First-principles data

formula; symmetry; case; theory; mean atomic volume [Å³/atom]
Cd6S2SeTe3; Cm; under biaxial strain of -2% in the (001) plane; MS2; 29.8
Ga2AlAs2P; P3m1; -; HSE06 hybrid DFT; 22.0
Heusler TiRu2Al; Fm-3m; -; MACE-MPA-0 (machine-learned potential); 14.3
WMoAs2Br2; P3m1; under biaxial strain of -1% in the (0001) plane; PET-MAD-S 1.6+D3(BJ) (machine-learned potential); 20.5